Relaxed structures from a DFT study of Ge at the coincidence interface of Ru(0001) with O-terminated α-quartz SiO2(0001)

They can include metastable forms and reference structures, such as a clean host or a free molecule. Learned potentials proposed many of the starting structures, and made any amorphous part.

A periodic cell (GeO48Ru90Si20), relaxed in r2SCAN with the first 25 atoms held:
159
Lattice="9.4652 2.342 0 -6.7608 7.0261 0 0.3336 -0.0335 25.4261" pbc="T T T"
Si 2.09 1.326 21.896
Si 6.592 3.058 21.914
Si 3.557 6.033 21.892
Si -1.089 5.077 21.99
O 6.552 4.449 22.728
O 3.452 4.636 22.679
O 1.813 2.608 22.83
O -4.709 7.048 22.891
O 6.249 1.89 23.028
O -1.665 6.231 23.013
O 3.222 7.204 22.991
O -0.812 3.856 23.058
Ru -3.401 7.061 24.588
Ru -0.599 7.055 24.646
Ru 7.449 2.318 24.739
Ru -0.624 2.4 24.715
Ru 2.076 2.408 24.726
Ru 4.856 2.367 24.683
Ru -1.95 4.682 24.677
Ru 0.694 4.678 24.705
Ru 3.458 4.68 24.659
Ru 6.185 4.686 24.655
Ru 2.101 7.044 24.679
Ru -5.979 7.071 24.673
Ru 4.692 7.06 24.674
Ru 1.772 0.832 1.288
Ru -2.31 3.178 1.302
Ru 0.411 3.176 1.324
Ru 3.123 3.181 1.303
Ru 5.814 3.202 1.317
Ru 8.53 3.175 1.297
Ru -3.653 5.538 1.265
Ru -0.953 5.54 1.287
Ru 1.76 5.519 1.277
Ru 4.469 5.523 1.277
Ru -2.292 7.858 1.279
Ru 0.407 7.863 1.328
Ru 3.095 7.871 1.31
Ru -0.934 2.401 3.447
Ru 1.781 2.404 3.43
Ru 4.473 2.403 3.429
Ru 7.187 2.412 3.447
Ru -2.296 4.75 3.418
Ru 0.427 4.748 3.423
Ru 5.817 4.753 3.431
Ru -6.339 7.094 3.438
Ru -3.632 7.088 3.428
Ru -0.935 7.09 3.434
Ru 1.772 7.08 3.429
Ru 4.477 7.086 3.422
Ru 3.127 4.747 3.455
Ru 1.791 0.837 5.575
Ru -2.27 3.188 5.564
Ru 0.437 3.187 5.582
Ru 3.142 3.185 5.572
Ru 5.839 3.183 5.594
Ru 8.549 3.181 5.574
Ru -3.623 5.534 5.567
Ru -0.92 5.528 5.568
Ru 1.784 5.526 5.574
Ru 4.49 5.531 5.572
Ru -2.27 7.865 5.567
Ru 0.429 7.867 5.568
Ru 3.137 7.868 5.59
Ru -0.897 2.41 7.71
Ru 1.793 2.394 7.695
Ru 4.518 2.397 7.706
Ru 7.195 2.403 7.719
Ru -2.249 4.749 7.707
Ru 0.429 4.738 7.698
Ru 3.155 4.745 7.72
Ru 5.868 4.73 7.685
Ru -6.297 7.088 7.724
Ru -3.598 7.093 7.726
Ru -0.915 7.089 7.735
Ru 1.794 7.101 7.696
Ru 4.507 7.099 7.697
Ru -2.242 3.168 9.816
Ru 0.467 3.164 9.843
Ru 3.171 3.183 9.808
Ru 8.569 3.187 9.823
Ru 1.799 5.536 9.776
Ru 4.534 5.521 9.778
Ru 3.153 7.841 9.825
Ru 1.858 0.838 9.879
Ru 5.848 3.162 9.898
Ru -3.59 5.536 9.851
Ru -0.891 5.548 9.871
Ru -2.251 7.867 9.912
Ru 0.438 7.853 9.864
Ru -6.326 7.063 11.816
Ru -0.896 2.386 11.872
Ru 1.816 2.416 11.907
Ru 7.313 2.397 11.892
Ru -2.24 4.642 11.863
Ru 0.52 4.682 11.855
Ge 3.225 4.846 11.871
Ru 5.904 4.784 11.912
Ru 1.764 7.085 11.896
Ru 4.516 7.124 11.86
Ru 4.469 2.509 11.963
Ru -0.783 7.041 12.026
Ru -3.675 6.946 12.059
O -2.224 7.881 13.367
O -3.004 3.671 13.569
O 2.155 9.113 13.564
O 3.438 3.023 13.749
O -4.527 5.76 13.723
O 0.434 6.972 13.713
O -0.925 2.278 13.816
O 0.895 4.396 13.765
Si -0.417 0.983 14.621
Si 4.295 1.972 14.63
Si -3.717 4.668 14.64
Si 0.888 5.722 14.677
O 1.082 1.274 15.144
O 5.701 2.586 15.132
O 2.307 6.209 15.282
O -2.587 5.407 15.522
O 4.843 6.125 15.64
O 3.542 1.363 15.906
O 8.2 2.88 15.918
O -0.018 5.352 15.954
Si 6.708 2.549 16.408
Si 3.432 5.967 16.405
Si 2.015 1.265 16.452
Si -1.443 5.026 16.601
O 3.254 4.494 17.043
O -1.582 3.486 17.067
O -0.141 8.102 17.054
O -4.907 6.909 17.236
O 1.68 2.483 17.463
O 6.381 3.674 17.523
O 3.347 6.998 17.644
O -1.559 5.99 17.891
Si 2.364 3.761 18.182
Si 7.204 4.893 18.206
Si -0.822 7.361 18.321
Si 3.903 8.323 18.374
O 1.238 4.729 18.832
O 4.79 1.273 18.919
O 6.109 5.74 19.021
O 2.626 9.012 19.076
O -1.11 2.036 19.218
O 3.294 3.331 19.419
O 0.331 7.093 19.421
O -4.397 5.719 19.469
Si 1.146 5.835 20.02
Si -0.42 0.857 20.082
Si 4.289 2.262 20.075
Si -3.568 4.516 20.158
O 2.612 6.211 20.575
O 0.972 1.338 20.729
O 5.533 3.053 20.708
O -2.131 4.926 20.774
O 3.548 1.389 21.207
O 8.05 2.743 21.272
O 0.348 5.338 21.332
O 5.055 6.293 21.39

A periodic cell (GeO48Ru90Si20), relaxed in r2SCAN with the first 25 atoms held:
159
Lattice="9.4652 2.342 0 -6.7608 7.0261 0 0.3336 -0.0335 25.4261" pbc="T T T"
Si 2.09 1.326 21.896
Si 6.592 3.058 21.914
Si 3.557 6.033 21.892
Si -1.089 5.077 21.99
O 6.552 4.449 22.728
O 3.452 4.636 22.679
O 1.813 2.608 22.83
O -4.709 7.048 22.891
O 6.249 1.89 23.028
O -1.665 6.231 23.013
O 3.222 7.204 22.991
O -0.812 3.856 23.058
Ru -3.401 7.061 24.588
Ru -0.599 7.055 24.646
Ru 7.449 2.318 24.739
Ru -0.624 2.4 24.715
Ru 2.076 2.408 24.726
Ru 4.856 2.367 24.683
Ru -1.95 4.682 24.677
Ru 0.694 4.678 24.705
Ru 3.458 4.68 24.659
Ru 6.185 4.686 24.655
Ru 2.101 7.044 24.679
Ru -5.979 7.071 24.673
Ru 4.692 7.06 24.674
Ru 1.76 0.835 1.289
Ru -2.319 3.181 1.298
Ru 0.399 3.177 1.32
Ru 3.114 3.182 1.304
Ru 5.805 3.204 1.317
Ru 8.52 3.179 1.294
Ru -3.663 5.541 1.263
Ru -0.963 5.542 1.286
Ru 1.751 5.521 1.28
Ru 4.459 5.527 1.28
Ru -2.303 7.86 1.278
Ru 0.397 7.864 1.327
Ru 3.085 7.873 1.31
Ru 1.756 2.405 3.428
Ru 4.449 2.408 3.432
Ru 7.162 2.419 3.441
Ru -2.318 4.755 3.415
Ru 0.4 4.757 3.42
Ru 3.102 4.751 3.436
Ru 5.796 4.758 3.427
Ru -6.361 7.102 3.43
Ru -3.656 7.095 3.43
Ru -0.959 7.094 3.433
Ru 1.746 7.086 3.432
Ru 4.457 7.092 3.424
Ru -0.959 2.408 3.461
Ru 1.754 0.85 5.589
Ru -2.315 3.196 5.566
Ru 0.398 3.197 5.571
Ru 3.106 3.196 5.569
Ru 5.8 3.194 5.595
Ru 8.511 3.189 5.568
Ru -3.666 5.54 5.566
Ru -0.958 5.536 5.582
Ru 1.749 5.535 5.57
Ru 4.449 5.54 5.569
Ru -2.309 7.877 5.572
Ru 0.392 7.873 5.566
Ru 3.101 7.874 5.578
Ru 0.41 0.078 7.694
Ru -0.959 2.416 7.698
Ru 1.751 2.408 7.699
Ru 4.458 2.408 7.734
Ru 7.15 2.415 7.701
Ru 5.792 4.746 7.698
Ru -2.305 4.762 7.696
Ru 0.385 4.764 7.696
Ru 3.109 4.758 7.721
Ru -3.653 7.106 7.726
Ru -0.97 7.105 7.721
Ru 1.741 7.105 7.711
Ru 4.454 7.093 7.717
Ru -2.301 3.175 9.78
Ru 0.369 3.166 9.783
Ru 3.118 3.212 9.847
Ru 8.506 3.226 9.782
Ru 1.769 5.533 9.816
Ru -3.66 5.558 9.847
Ru 0.37 7.875 9.843
Ru 3.09 7.87 9.805
Ru 1.785 0.846 9.868
Ru 5.801 3.18 9.887
Ru 4.441 5.534 9.855
Ru -0.968 5.565 9.859
Ru -2.317 7.872 9.903
Ru 0.359 0.057 11.816
Ru 0.418 4.723 11.811
Ru 1.685 7.094 11.838
Ru 1.719 2.419 11.862
Ru 4.419 2.537 11.946
Ru 7.265 2.482 11.897
Ru -2.299 4.646 11.862
Ru 3.036 4.733 11.937
Ru 5.805 4.806 11.898
Ru 4.432 7.172 11.85
Ru -3.723 6.982 12.045
Ru -0.845 7.078 12.005
Ge -0.906 2.479 12.247
O -2.227 7.974 13.381
O 8.898 2.191 13.609
O -3.063 3.639 13.566
O 1.544 4.543 13.578
O 0.483 6.929 13.647
O -4.551 5.76 13.705
O 3.92 3.322 13.798
O -0.807 2.404 14.073
Si 4.517 2.09 14.644
Si -3.727 4.681 14.621
Si 1.06 5.732 14.6
Si -0.296 1.015 14.713
O 1.263 1.225 15.1
O 5.998 2.488 15.136
O 2.278 6.375 15.428
O -2.562 5.416 15.463
O 0.016 5.113 15.654
O 4.847 6.169 15.655
O 3.684 1.545 15.907
O 8.425 2.892 16.069
Si 2.16 1.328 16.432
Si 6.909 2.54 16.475
Si -1.364 4.989 16.468
Si 3.465 6.061 16.467
O -1.558 3.489 17.029
O 3.285 4.585 17.085
O 0.046 8.111 17.141
O -4.731 7.001 17.283
O 1.71 2.555 17.387
O 6.455 3.68 17.531
O -1.372 5.989 17.735
O 3.446 7.101 17.689
Si -2.241 2.603 18.199
Si 2.393 3.791 18.175
Si -0.745 7.351 18.319
Si -5.477 6.097 18.393
O 1.254 4.728 18.845
O 4.815 1.217 18.898
O 6.106 5.81 18.971
O 2.673 9.124 19.031
O -1.114 2.125 19.258
O 3.32 3.29 19.384
O -4.365 5.799 19.534
O 0.326 7.075 19.491
Si 1.154 5.815 20.048
Si -0.42 0.919 20.081
Si 4.306 2.218 20.053
Si -3.566 4.541 20.157
O 2.621 6.207 20.576
O 0.968 1.382 20.74
O 5.538 3.021 20.7
O -2.117 4.925 20.765
O 3.543 1.369 21.188
O 8.049 2.759 21.253
O 0.366 5.305 21.357
O 5.056 6.284 21.372

A slab (GeO48Ru90Si20), relaxed in r2SCAN with the first 25 atoms held:
159
Lattice="9.4652 2.342 0 -6.7608 7.0261 0 0 0 37.14" pbc="T T F"
Si 2.09 1.326 15.209
Si 6.592 3.058 15.228
Si 3.557 6.033 15.206
Si -1.089 5.077 15.303
O 6.552 4.449 16.041
O 3.452 4.636 15.992
O 1.813 2.608 16.143
O -4.709 7.048 16.205
O 6.249 1.89 16.342
O -1.665 6.231 16.326
O 3.222 7.204 16.305
O -0.812 3.856 16.372
Ru -3.401 7.061 17.901
Ru -0.624 2.4 18.028
Ru 2.076 2.408 18.04
Ru 4.856 2.367 17.996
Ru -1.95 4.682 17.99
Ru 0.694 4.678 18.018
Ru 3.458 4.68 17.973
Ru 6.185 4.686 17.969
Ru 2.101 7.044 17.993
Ru -5.979 7.071 17.987
Ru -0.599 7.055 17.959
Ru 4.692 7.06 17.988
Ru 7.449 2.318 18.052
O -1.027 1.631 6.494
O 3.566 2.669 6.6
O -4.173 4.886 6.569
O 0.579 6.057 6.557
O -0.003 7.232 7.495
O -1.492 2.721 7.588
O 3.1 3.804 7.645
O -4.783 6.005 7.559
Si -0.613 1.429 8.044
Si 4.044 2.576 8.145
Si -3.844 4.816 8.149
Si 0.9 6.045 8.141
O 0.886 1.58 8.556
O 5.556 2.834 8.573
O -2.419 5.201 8.749
O 2.343 6.384 8.73
O 8.148 2.681 8.993
O 4.933 6.063 9.121
O 3.42 1.505 9.176
O 0.186 5.011 9.155
Si 6.693 2.539 9.673
Si 1.92 1.338 9.765
Si -1.275 4.87 9.83
Si 3.468 5.97 9.804
O -0.183 8.071 10.274
O -1.436 3.367 10.4
O 3.211 4.478 10.376
O -4.976 6.907 10.441
O 1.65 2.445 10.917
O 6.555 3.591 10.897
O -1.415 5.907 11.069
O 3.397 6.967 11.071
Si 2.36 3.744 11.549
Si -2.201 2.537 11.561
Si -0.809 7.32 11.563
Si -5.543 6.021 11.675
O 1.245 4.71 12.205
O -1.982 8.206 12.213
O 6.136 5.781 12.271
O 2.643 9.063 12.371
O -1.115 2.091 12.665
O 3.358 3.323 12.734
O -4.344 5.785 12.747
O 0.352 7.098 12.67
Si 1.144 5.862 13.34
Si -0.417 0.859 13.432
Si 4.316 2.205 13.368
Si -3.562 4.538 13.433
O 2.6 6.241 13.905
O 0.983 1.335 14.05
O 5.572 2.991 13.991
O -2.129 4.922 14.083
O 3.551 1.376 14.518
O 8.068 2.717 14.623
O 5.039 6.296 14.645
O 0.337 5.392 14.656
Ru -0.609 0.802 20.035
Ru 2.095 0.803 20.025
Ru -1.985 3.145 20.043
Ru 3.448 3.146 20.043
Ru -3.327 5.505 20.006
Ru -0.628 5.507 20.025
Ru 2.084 5.485 20.018
Ru 4.794 5.493 20.021
Ru -1.967 7.827 20.02
Ru 3.419 7.838 20.049
Ru 0.734 3.143 20.059
Ru 6.141 3.169 20.057
Ru 0.733 7.831 20.069
Ru -0.622 2.369 22.182
Ru 2.092 2.371 22.188
Ru 4.784 2.369 22.168
Ru 7.5 2.381 22.187
Ru -1.984 4.72 22.157
Ru 0.74 4.718 22.165
Ru 3.437 4.716 22.173
Ru 6.131 4.724 22.173
Ru 2.084 7.047 22.174
Ru -6.028 7.065 22.176
Ru -3.319 7.058 22.161
Ru -0.623 7.057 22.171
Ru 4.79 7.054 22.164
Ru -0.618 0.812 24.328
Ru 2.089 0.812 24.32
Ru -1.973 3.156 24.318
Ru 0.733 3.154 24.32
Ru 3.436 3.156 24.316
Ru 6.142 3.154 24.322
Ru -3.325 5.497 24.314
Ru -0.622 5.497 24.311
Ru 2.085 5.496 24.328
Ru 4.789 5.501 24.317
Ru -1.972 7.836 24.329
Ru 0.732 7.838 24.32
Ru 3.437 7.835 24.32
Ru -0.623 2.373 26.448
Ru 4.792 2.372 26.445
Ru 0.732 4.719 26.444
Ru 3.437 4.721 26.449
Ru -6.03 7.058 26.446
Ru -3.319 7.056 26.446
Ru 2.086 2.375 26.461
Ru 7.496 2.379 26.46
Ru -1.971 4.717 26.453
Ru 6.141 4.718 26.453
Ru -0.626 7.058 26.455
Ru 2.089 7.053 26.455
Ru 4.789 7.059 26.455
Ru -0.621 0.81 28.593
Ru 2.087 0.818 28.552
Ru -1.966 3.161 28.593
Ru 0.735 3.152 28.552
Ru 3.433 3.155 28.551
Ru 6.139 3.153 28.593
Ru -3.331 5.5 28.595
Ru -0.617 5.496 28.593
Ru 2.082 5.5 28.592
Ru 4.791 5.489 28.592
Ru -1.968 7.839 28.595
Ru 0.733 7.839 28.584
Ru 3.436 7.842 28.594
Ru -0.647 2.374 30.648
Ru 4.815 2.385 30.649
Ru 7.459 2.372 30.642
Ru 0.712 4.732 30.647
Ru 3.448 4.74 30.649
Ru 6.189 4.714 30.635
Ru -1.994 4.761 30.637
Ru -6.034 7.033 30.648
Ru -3.309 7.039 30.647
Ru -0.602 7.029 30.641
Ru 4.762 7.017 30.637
Ru 2.102 7.092 30.641
Ge 2.085 2.374 30.789

A slab (GeO48Ru91Si20), relaxed in r2SCAN with the first 25 atoms held:
160
Lattice="9.4652 2.342 0 -6.7608 7.0261 0 0 0 37.14" pbc="T T F"
Si 2.09 1.326 15.209
Si 6.592 3.058 15.228
Si 3.557 6.033 15.206
Si -1.089 5.077 15.303
O 6.552 4.449 16.041
O 3.452 4.636 15.992
O 1.813 2.608 16.143
O -4.709 7.048 16.205
O 6.249 1.89 16.342
O -1.665 6.231 16.326
O 3.222 7.204 16.305
O -0.812 3.856 16.372
Ru -3.401 7.061 17.901
Ru -0.624 2.4 18.028
Ru 2.076 2.408 18.04
Ru 4.856 2.367 17.996
Ru -1.95 4.682 17.99
Ru 0.694 4.678 18.018
Ru 3.458 4.68 17.973
Ru 6.185 4.686 17.969
Ru 2.101 7.044 17.993
Ru -5.979 7.071 17.987
Ru -0.599 7.055 17.959
Ru 4.692 7.06 17.988
Ru 7.449 2.318 18.052
O -1.028 1.629 6.493
O 3.564 2.669 6.6
O -4.175 4.885 6.569
O 0.579 6.058 6.556
O -0.003 7.232 7.496
O -1.492 2.72 7.587
O 3.097 3.803 7.645
O -4.783 6.005 7.56
Si -0.613 1.428 8.043
Si 4.043 2.576 8.144
Si -3.845 4.815 8.149
Si 0.9 6.045 8.141
O 0.886 1.577 8.555
O 5.554 2.835 8.573
O -2.419 5.199 8.748
O 2.343 6.385 8.73
O 8.147 2.68 8.993
O 4.933 6.062 9.121
O 3.42 1.504 9.176
O 0.186 5.009 9.153
Si 6.692 2.538 9.672
Si 1.919 1.337 9.764
Si -1.275 4.868 9.829
Si 3.468 5.969 9.803
O -0.186 8.07 10.272
O -1.437 3.366 10.399
O 3.209 4.478 10.376
O -4.976 6.906 10.441
O 1.648 2.444 10.915
O 6.554 3.59 10.897
O -1.414 5.905 11.068
O 3.397 6.966 11.071
Si 2.36 3.742 11.549
Si -2.201 2.536 11.561
Si -0.809 7.318 11.562
Si -5.544 6.021 11.675
O 1.245 4.706 12.207
O -1.981 8.202 12.215
O 6.137 5.781 12.271
O 2.643 9.062 12.371
O -1.114 2.091 12.665
O 3.359 3.32 12.731
O -4.343 5.784 12.747
O 0.355 7.096 12.666
Si 1.145 5.86 13.339
Si -0.417 0.859 13.432
Si 4.316 2.203 13.368
Si -3.561 4.537 13.433
O 2.601 6.24 13.905
O 0.984 1.334 14.049
O 5.572 2.991 13.991
O -2.129 4.922 14.083
O 3.552 1.375 14.518
O 8.068 2.718 14.624
O 5.039 6.296 14.646
O 0.337 5.394 14.656
Ru -0.611 0.802 20.036
Ru 2.095 0.8 20.028
Ru -1.987 3.144 20.041
Ru 3.448 3.148 20.045
Ru -3.329 5.504 20.004
Ru -0.628 5.506 20.025
Ru 2.084 5.486 20.017
Ru 4.794 5.492 20.015
Ru -1.968 7.825 20.02
Ru 3.42 7.837 20.049
Ru 0.734 3.143 20.063
Ru 6.14 3.169 20.055
Ru 0.732 7.831 20.069
Ru -0.625 2.369 22.184
Ru 2.091 2.371 22.173
Ru 4.784 2.371 22.169
Ru 7.499 2.382 22.186
Ru -1.985 4.718 22.156
Ru 0.739 4.717 22.169
Ru 3.439 4.716 22.181
Ru 6.128 4.725 22.181
Ru 2.083 7.047 22.171
Ru -6.028 7.062 22.178
Ru -3.322 7.057 22.166
Ru -0.624 7.057 22.169
Ru 4.79 7.053 22.172
Ru -0.618 0.813 24.317
Ru 2.085 0.809 24.321
Ru -1.971 3.156 24.322
Ru 0.731 3.154 24.319
Ru 3.437 3.154 24.322
Ru 6.138 3.154 24.326
Ru -3.326 5.497 24.318
Ru -0.623 5.494 24.31
Ru 2.084 5.495 24.322
Ru 4.786 5.499 24.319
Ru -1.974 7.837 24.317
Ru 0.731 7.839 24.316
Ru 3.435 7.836 24.326
Ru 4.789 2.373 26.445
Ru -1.972 4.717 26.443
Ru 0.728 4.717 26.449
Ru -0.62 7.057 26.442
Ru 2.083 7.058 26.442
Ru -0.621 2.374 26.456
Ru 2.083 2.373 26.454
Ru 7.492 2.371 26.456
Ru 3.441 4.718 26.462
Ru 6.136 4.72 26.456
Ru -6.029 7.059 26.456
Ru -3.323 7.058 26.451
Ru 4.787 7.053 26.458
Ru -0.621 0.816 28.586
Ru 2.081 0.811 28.587
Ru -1.974 3.162 28.588
Ru 0.735 3.154 28.586
Ru 3.441 3.152 28.588
Ru 6.139 3.152 28.586
Ru -3.321 5.499 28.586
Ru -0.621 5.501 28.594
Ru 2.08 5.499 28.583
Ru 4.789 5.496 28.594
Ru -1.967 7.836 28.596
Ru 0.729 7.836 28.595
Ru 3.431 7.834 28.59
Ru -0.631 2.384 30.636
Ru 2.096 2.379 30.636
Ru 4.791 2.357 30.635
Ru 7.501 2.382 30.638
Ru -1.96 4.73 30.635
Ru 0.734 4.705 30.637
Ru -6.033 7.046 30.636
Ru -3.333 7.062 30.636
Ru -0.622 7.06 30.637
Ru 2.067 7.064 30.635
Ru 3.34 4.664 30.679
Ru 6.234 4.662 30.679
Ru 4.791 7.167 30.679
Ge 4.785 5.495 32.469

A slab (GeO48Ru91Si20), relaxed in r2SCAN with the first 25 atoms held:
160
Lattice="9.4652 2.342 0 -6.7608 7.0261 0 0 0 37.14" pbc="T T F"
Si 2.09 1.326 15.209
Si 6.592 3.058 15.228
Si 3.557 6.033 15.206
Si -1.089 5.077 15.303
O 6.552 4.449 16.041
O 3.452 4.636 15.992
O 1.813 2.608 16.143
O -4.709 7.048 16.205
O 6.249 1.89 16.342
O -1.665 6.231 16.326
O 3.222 7.204 16.305
O -0.812 3.856 16.372
Ru -3.401 7.061 17.901
Ru -0.624 2.4 18.028
Ru 2.076 2.408 18.04
Ru 4.856 2.367 17.996
Ru -1.95 4.682 17.99
Ru 0.694 4.678 18.018
Ru 3.458 4.68 17.973
Ru 6.185 4.686 17.969
Ru 2.101 7.044 17.993
Ru -5.979 7.071 17.987
Ru -0.599 7.055 17.959
Ru 4.692 7.06 17.988
Ru 7.449 2.318 18.052
O -1.028 1.635 6.494
O 3.562 2.671 6.6
O -4.173 4.882 6.569
O 0.58 6.054 6.557
O -0.001 7.23 7.494
O -1.492 2.723 7.589
O 3.097 3.805 7.647
O -4.783 6.003 7.557
Si -0.614 1.431 8.044
Si 4.042 2.577 8.144
Si -3.844 4.814 8.149
Si 0.901 6.044 8.142
O 0.885 1.58 8.556
O 5.554 2.833 8.572
O -2.419 5.201 8.749
O 2.343 6.385 8.731
O 8.147 2.682 8.991
O 4.933 6.062 9.122
O 3.419 1.505 9.176
O 0.186 5.011 9.156
Si 6.692 2.539 9.671
Si 1.919 1.337 9.765
Si -1.275 4.869 9.83
Si 3.468 5.969 9.804
O -0.185 8.071 10.272
O -1.437 3.367 10.4
O 3.21 4.478 10.376
O -4.976 6.906 10.44
O 1.649 2.443 10.917
O 6.553 3.591 10.896
O -1.416 5.907 11.069
O 3.398 6.966 11.072
Si 2.36 3.743 11.549
Si -2.202 2.536 11.56
Si -0.809 7.319 11.562
Si -5.543 6.021 11.675
O 1.244 4.708 12.206
O -1.982 8.206 12.213
O 6.136 5.78 12.271
O 2.643 9.063 12.371
O -1.115 2.09 12.664
O 3.358 3.322 12.733
O -4.342 5.785 12.747
O 0.353 7.097 12.668
Si 1.144 5.861 13.34
Si -0.417 0.859 13.432
Si 4.316 2.205 13.368
Si -3.562 4.538 13.433
O 2.6 6.24 13.905
O 0.983 1.335 14.049
O 5.572 2.991 13.991
O -2.128 4.922 14.083
O 3.551 1.375 14.518
O 8.068 2.717 14.623
O 5.039 6.297 14.646
O 0.337 5.394 14.656
Ru -0.611 0.801 20.036
Ru 2.095 0.8 20.028
Ru -1.985 3.145 20.041
Ru 3.448 3.147 20.046
Ru -3.328 5.504 20.005
Ru -0.628 5.506 20.025
Ru 2.084 5.486 20.018
Ru 4.794 5.492 20.019
Ru -1.967 7.825 20.018
Ru 3.419 7.838 20.047
Ru 0.734 3.143 20.062
Ru 6.14 3.169 20.056
Ru 0.732 7.831 20.069
Ru -0.624 2.371 22.184
Ru 2.091 2.371 22.172
Ru 4.785 2.37 22.17
Ru 7.499 2.381 22.184
Ru -1.985 4.717 22.158
Ru 0.738 4.719 22.169
Ru 3.439 4.715 22.174
Ru 6.13 4.724 22.176
Ru 2.082 7.047 22.175
Ru -6.028 7.062 22.178
Ru -3.319 7.058 22.164
Ru -0.622 7.057 22.171
Ru 4.79 7.054 22.166
Ru -0.617 0.813 24.32
Ru 2.087 0.81 24.322
Ru -1.971 3.154 24.32
Ru 0.731 3.158 24.318
Ru 3.437 3.155 24.319
Ru 6.139 3.153 24.325
Ru -3.327 5.498 24.316
Ru -0.621 5.495 24.315
Ru 2.084 5.496 24.323
Ru 4.787 5.5 24.319
Ru -1.97 7.835 24.316
Ru 0.731 7.837 24.321
Ru 3.435 7.835 24.319
Ru -1.972 4.717 26.447
Ru -3.323 7.057 26.45
Ru -0.62 2.374 26.454
Ru 2.085 2.375 26.451
Ru 4.789 2.373 26.452
Ru 7.493 2.373 26.453
Ru 0.73 4.718 26.461
Ru 3.437 4.715 26.453
Ru 6.14 4.717 26.451
Ru -6.028 7.059 26.453
Ru -0.619 7.056 26.461
Ru 2.084 7.058 26.461
Ru 4.788 7.059 26.451
Ru -0.62 0.811 28.591
Ru 2.085 0.813 28.591
Ru 0.733 3.15 28.572
Ru -1.972 3.154 28.59
Ru 3.435 3.155 28.591
Ru 6.14 3.157 28.591
Ru -3.323 5.498 28.592
Ru -0.622 5.496 28.591
Ru 2.086 5.496 28.588
Ru 4.79 5.498 28.589
Ru -1.976 7.841 28.572
Ru 0.733 7.84 28.589
Ru 3.442 7.841 28.573
Ru -0.623 2.376 30.631
Ru 2.086 2.38 30.633
Ru 4.79 2.377 30.631
Ru 7.494 2.393 30.641
Ru -1.987 4.71 30.64
Ru 3.452 4.709 30.641
Ru 6.141 4.715 30.635
Ru -6.034 7.059 30.632
Ru -3.322 7.054 30.632
Ru 4.787 7.056 30.633
Ru 0.734 4.692 30.681
Ru -0.641 7.07 30.68
Ru 2.104 7.07 30.68
Ge 0.727 6.28 32.593
